Computed values

r2SCAN+rVV10 gives (0001)-oriented wurtzite AlN between short-circuited (110)-oriented NiAl electrodes (8 cation planes thick, CsCl-type NiAl strained to fit the film, abrupt single-domain model, polarized from bottom to top, with one N moved from the film's outermost layer into the electrode at the bottom interface, one per 42 Å², neutral cell, planes counted from the interface that the polarization points away from) (remark: not checked against measurements; the electrode is strained by up to 6.0%; an electrode reconstructed) an out-of-plane polar cation–anion displacement in cation layer 8 of 0.63 Å.